{"formula": "TlHfS2Cl", "sg": "P21/m", "case": "+3% uniaxial strain along [010]", "xc": "r2SCAN meta-GGA", "E(ε) − E(0) [meV per atom]": 6.059, "longitudinal stress in uniaxial tension (+) or compression (−) [GPa]": 2.395}
{"formula": "Al5N2P3", "sg": "#160", "case": "ε_[11-20] = -2.4%, uniaxial", "xc": "BEEF-vdW", "E(ε) − E(0) [meV per atom]": 4.265, "longitudinal stress in uniaxial tension (+) or compression (−) [GPa]": -3.508}
{"formula": "orthorhombic germanium monosulfide", "case": "applied [010]–[100] shear of +1.5%", "xc": "optB88-vdW", "E(ε) − E(0) [meV per atom]": 0.260, "shear stress [GPa]": 0.252}
{"formula": "YAgSn2S4", "sg": "P2/m", "case": "-2% uniaxial strain along [001]", "xc": "r2SCAN meta-GGA", "E(ε) − E(0) [meV per atom]": 2.161, "longitudinal stress in uniaxial tension (+) or compression (−) [GPa]": -1.470}
{"formula": "Sc2S3 (scandium(III) sulfide)", "sg": "#12", "case": "ε_[010] = -1.5%, uniaxial", "xc": "DFT-LDA", "E(ε) − E(0) [meV per atom]": 1.772, "longitudinal stress in uniaxial tension (+) or compression (−) [GPa]": -1.926}
{"formula": "Be2Sn2PAs3", "sg": "C2", "case": "+3% biaxial strain in the (001) plane", "xc": "DFT (PBEsol)", "E(ε) − E(0) [meV per atom]": 15.40, "average in-plane stress (tensile positive) [GPa]": 3.730}
{"formula": "In4NP3", "sg": "#160", "case": "+2% (0001) biaxial strain", "xc": "DFT (PBEsol)", "E(ε) − E(0) [meV per atom]": 7.575, "average in-plane stress (tensile positive) [GPa]": 2.630}
{"formula": "Pd (palladium)", "sg": "#225", "case": "+1.5% (111) biaxial strain", "xc": "GFN1-xTB (tight binding)", "E(ε) − E(0) [meV per atom]": 2.502, "average in-plane stress (tensile positive) [GPa]": 1.878}
{"formula": "ordered In0.6Al0.4P", "sg": "#119", "case": "+1% (001) biaxial strain", "xc": "rVV10", "E(ε) − E(0) [meV per atom]": 1.423, "average in-plane stress (tensile positive) [GPa]": 0.940}
{"formula": "ordered GaSe0.75S1.25", "sg": "#1", "case": "+2.4% (001) biaxial strain", "xc": "r2SCAN meta-GGA", "E(ε) − E(0) [meV per atom]": 4.120, "average in-plane stress (tensile positive) [GPa]": 1.182}
{"formula": "ordered Ca2NCl0.5I0.5", "sg": "#187", "case": "-3% [11-20] uniaxial strain, lateral dimensions fixed", "xc": "r2SCAN meta-GGA", "E(ε) − E(0) [meV per atom]": 8.042, "longitudinal stress in uniaxial tension (+) or compression (−) [GPa]": -4.258}
{"formula": "ordered Cd0.6Hg0.4Se", "sg": "#119", "case": "ε_[100] = +2%, uniaxial", "xc": "Stillinger-Weber (force field)", "E(ε) − E(0) [meV per atom]": 2.356, "longitudinal stress in uniaxial tension (+) or compression (−) [GPa]": 1.351}